{"compound": "rhombohedral silicon carbide (SiC)", "space_group": "R-3m", "system": "ε_[11-20] = +0.8%, uniaxial", "method": "MEAM (force field)", "minimum optical phonon frequency ω_min at the Γ point (imaginary modes negative) [cm^-1]": 326.3}
{"compound": "trigonal IrOS", "space_group": "P3m1", "method": "rev-vdW-DF2", "minimum optical phonon frequency ω_min at the Γ point (imaginary modes negative) [cm^-1]": 291.6}
{"compound": "hexagonal MoCrS4", "space_group": "P-6m2", "system": "biaxially strained by -1.2% in the (0001) plane", "method": "LDA", "minimum optical phonon frequency ω_min at the Γ point (imaginary modes negative) [cm^-1]": 44.74}
{"compound": "ZnO", "space_group": "F-43m", "system": "+2% biaxial strain in the (111) plane, other dimensions held", "method": "PBE", "minimum optical phonon frequency ω_min at the Γ point (imaginary modes negative) [cm^-1]": 330.1}
{"compound": "orthorhombic Ag3Al5", "space_group": "Amm2", "method": "PET-OMat-S (machine-learned potential)", "minimum optical phonon frequency ω_min at the Γ point (imaginary modes negative) [cm^-1]": 64.78}
{"compound": "zirconium diselenide (ZrSe2)", "system": "nanosheet, uniaxially strained by +2.4% along a shortest lattice vector, transverse dimensions unchanged", "method": "PBE", "minimum optical phonon frequency ω_min at the Γ point (imaginary modes negative) [cm^-1]": 91.53}
{"compound": "hexagonal AlBNAs", "space_group": "P-6m2", "method": "vdW-DF-C09", "minimum optical phonon frequency ω_min at the Γ point (imaginary modes negative) [cm^-1]": -159.6}
{"compound": "orthorhombic InB2N3", "space_group": "Cmc21", "method": "SevenNet-l3i5 (machine-learned potential)", "minimum optical phonon frequency ω_min at the Γ point (imaginary modes negative) [cm^-1]": 59.22}
{"compound": "cubic Al4SbAs3", "space_group": "P-43m", "method": "rSCAN", "minimum optical phonon frequency ω_min at the Γ point (imaginary modes negative) [cm^-1]": 91.20}
{"compound": "Al2PN", "space_group": "P-4m2", "method": "PET-OMAD-S (machine-learned potential)", "minimum optical phonon frequency ω_min at the Γ point (imaginary modes negative) [cm^-1]": 212.1}
{"compound": "GaBP2", "space_group": "R3m", "method": "PBE", "minimum optical phonon frequency ω_min at the Γ point (imaginary modes negative) [cm^-1]": 128.8}
{"compound": "cubic GdScFe4", "space_group": "F-43m", "method": "SevenNet-0 (machine-learned potential)", "minimum optical phonon frequency ω_min at the Γ point (imaginary modes negative) [cm^-1]": 112.8}
{"compound": "tetragonal MgZnO2", "space_group": "P4/mmm", "system": "biaxially strained by +3% in the (001) plane", "method": "LAK", "remark": "doubtful", "minimum optical phonon frequency ω_min at the Γ point (imaginary modes negative) [cm^-1]": 227.1}
{"compound": "trigonal Na3ClI2", "space_group": "P-3m1", "method": "LDA", "minimum optical phonon frequency ω_min at the Γ point (imaginary modes negative) [cm^-1]": 52.43}
{"compound": "orthorhombic NiS3", "space_group": "Pmmm", "method": "PET-OMat-S (machine-learned potential)", "minimum optical phonon frequency ω_min at the Γ point (imaginary modes negative) [cm^-1]": 137.6}
{"compound": "wurtzite indium antimonide", "space_group": "P63mc", "system": "+1.5% strain along [1-100], no Poisson relaxation", "method": "LDA", "minimum optical phonon frequency ω_min at the Γ point (imaginary modes negative) [cm^-1]": 29.38}
{"compound": "cubic Ca3CTe", "space_group": "Pm-3m", "method": "rSCAN", "minimum optical phonon frequency ω_min at the Γ point (imaginary modes negative) [cm^-1]": 71.40}
{"compound": "Cd5Zn3S7Se", "space_group": "P3m1", "method": "PET-OMat-S (machine-learned potential)", "minimum optical phonon frequency ω_min at the Γ point (imaginary modes negative) [cm^-1]": 22.66}
{"compound": "rhombohedral KLaNBr", "space_group": "R3m", "method": "PET-OMat-S+D3(BJ) (machine-learned potential)", "minimum optical phonon frequency ω_min at the Γ point (imaginary modes negative) [cm^-1]": 69.95}
{"compound": "w-BN", "space_group": "P63mc", "system": "+3% biaxial strain in the (0001) plane", "method": "PBE", "minimum optical phonon frequency ω_min at the Γ point (imaginary modes negative) [cm^-1]": 467.5, "ε∞ (isotropic average)": 4.675, "experiment": "unstrained BN (zincblende, F-43m): electronic permittivity = 4.46 (300 K)"}
{"compound": "monoclinic magnesium metasilicate (MgSiO3)", "space_group": "C2/m", "method": "r2SCAN+D3(BJ)-ATM", "minimum optical phonon frequency ω_min at the Γ point (imaginary modes negative) [cm^-1]": 156.4}
{"compound": "orthorhombic Sr2Zr2OSe5", "space_group": "Amm2", "method": "MACE-MPA-0 (machine-learned potential)", "minimum optical phonon frequency ω_min at the Γ point (imaginary modes negative) [cm^-1]": -78.01}
{"compound": "collapsed tetragonal LaFe2As2", "space_group": "I4/mmm", "method": "PBEsol", "minimum optical phonon frequency ω_min at the Γ point (imaginary modes negative) [cm^-1]": 124.2}
{"compound": "CdMg3O4", "space_group": "P-4m2", "method": "PET-OMat-S (machine-learned potential)", "minimum optical phonon frequency ω_min at the Γ point (imaginary modes negative) [cm^-1]": 87.76}